Computed values

Crystal, Space group, Case, Theory, Remark, Result
Ta2TiWC2N2, P3m1, 1 + 1 superlattice, PBE, -, density 12.34 g/cm3; mean nearest-neighbour (NN) spacing 2.205 Å; lattice constant a 2.983 Å; c-axis lattice parameter 11.28 Å; average distance from Ti to its 6 nearest neighbors 2.177 Å; average distance from W to its 6 nearest neighbors 2.227 Å
K2CdPbPSb, Pm, 1/1 SL, PET-OMAD-S (machine-learned potential), -, ΔH_f -0.25 eV per atom
InSe, -, 2D slab, PBE+D3, doubtful: it includes the strain energy of another functional's geometry, ΔH_f -0.47 eV per atom
PrSbTe, P4/nmm, -, r²SCAN, doubtful: the cell isn't fully relaxed, ΔH_f -1.49 eV per atom
Ta2AsP, Imm2, -, PBEsol, -, ΔH_f -0.80 eV per atom
KTlTeCl6, R-3m, 2/2 SL, r²SCAN, -, ΔH_f -1.20 eV per atom
SrMgZnN2, P2/c, 2/2 SL, PBE, -, density 4.807 g/cm3; mean nearest-neighbour (NN) spacing 2.256 Å; lattice constant a 6.337 Å; b-axis length 7.192 Å; c-axis lattice parameter 6.226 Å; β (conventional cell) 90.13 °
HfZrSn2S4Se4, P3m1, 1/1 SL, GLLB-SC, -, CBM effective mass 0.49 m₀
InAlSb2, R3m, -, PBE, -, density 4.815 g/cm3; mean nearest-neighbour (NN) spacing 2.740 Å; lattice constant a 4.545 Å; c-axis lattice parameter 22.29 Å; average distance from Sb to its 4 nearest neighbors 2.785 Å
CdNiS2, P3m1, -, LDA, doubtful: it relaxed to a cell whose proportions differ from the given one's by over 8%, magnetic moment 0.00 μB/atom
Zr4CN3, C2/m, -, vdW-DF-cx, -, "near-Fermi-level density of states (DOS, window half-width ≈ 0.4 eV) 0.288 states/eV per atom"
TiCrN2, P4/nmm, 4 + 4 superlattice, PBE, not the ground state; doubtful: it includes the strain energy of another functional's geometry, ΔH_f -1.03 eV per atom
HfZrSnSiO8, I-4m2, 1/1 SL, r²SCAN, doubtful, directionally averaged hole effective mass (harmonic mean) 3.655 m₀
NaAgIn2Se4, Pc, 2/2 SL, PBEsol, -, ΔH_f -0.56 eV per atom
Ga2AlInSb4, Pmm2, 1/1 SL, SevenNet-0 (machine-learned potential), -, ΔH_f -0.14 eV per atom
Pd2BiSn, P-6m2, -, PBEsol, -, "near-Fermi-level density of states (DOS, window half-width ≈ 0.4 eV) 0.440 states/eV per atom"
Sc4AlInN6, Pmmn, 2/2 SL, PBE, -, average distance from Al to its 6 nearest neighbors 2.188 Å
AlZnFe2Co4, P4/mmm, 2/2 SL, PBEsol, -, "near-Fermi-level density of states (DOS, window half-width ≈ 0.4 eV) 0.681 states/eV per atom; spin polarisation of the electronic states near the Fermi level -23.30 %; maximum local spin moment 2.699 μB"
TaS2, -, "2D slab, 2L, θ = 0°, S aligned over a deeper S atom", LDA, -, E_vac − E_F 5.34 eV
MnCdSn2N2P2, P3m1, 2 + 2 superlattice, PBEsol, -, ΔH_f 0.22 eV per atom
SnHfO4, Cmmm, -, SevenNet-l3i5 (machine-learned potential), -, ΔH_f -2.59 eV per atom
In2AlGaP4, P-4m2, 2/2 SL, GFN1-xTB (tight binding), -, cell volume per atom 23.8 Å³ per atom
Y2Te2Se, -, "2D slab, 2L, θ = 180°, Te atop Te", LDA, -, ionization potential 5.87 eV
Fe4Sb2TeSe, P-6m2, 2/2 SL, PBEsol, -, magnetic moment 0.63 μB/atom
Cs2Pb2Br3Cl3, R-3m, 1/1 SL, PBEsol, -, directionally averaged hole effective mass (harmonic mean) 0.149 m₀
In3GaAl2Sb3As3, Pmm2, 1/1 SL, r²SCAN, doubtful: it includes the strain energy of another functional's geometry, ΔH_f -0.32 eV per atom
InMgSiN3, Cc, -, r²SCAN, -, density 4.806 g/cm3; mean nearest-neighbour (NN) spacing 1.856 Å; lattice constant a 9.886 Å; b-axis length 5.711 Å; c-axis lattice parameter 5.122 Å; β (conventional cell) 90.16 °
CsRbSnCl6, R-3m, 2 + 2 superlattice, LDA, -, computed band gap 2.39 eV
Li2TaNbO6, R3, 1/1 SL, HSE06, -, computed band gap 5.01 eV
Al4SbAsBi2, P-4m2, 1/1 SL, PBEsol, -, density 5.206 g/cm3; mean nearest-neighbour (NN) spacing 2.630 Å; lattice constant a 4.339 Å; c-axis lattice parameter 12.24 Å; average distance from Sb to its 4 nearest neighbors 2.668 Å; average distance from As to its 4 nearest neighbors 2.538 Å
ScInAlGaO6, R3, 2/2 SL, MACE-MPA-0 (machine-learned potential), -, ΔH_f -2.59 eV per atom
CdSc2Se4, -, "2D slab, 2L, θ = 180°, Se atop Sc", HSE03, doubtful, ionization potential 5.52 eV